At the PBEsol level, cubic ordered Al0.75Ga0.25N in P-43m, no. 215 shows a mixing energy relative to GaN and AlN in the F-43m structure of 1.138 meV atom⁻¹.

According to PBE0, cubic ordered Al0.25Ga0.75N in P-43m, no. 215 (remark: doubtful: it includes the strain energy of another functional's geometry) has a mixing energy relative to GaN and AlN in the F-43m structure of 0.701 meV atom⁻¹.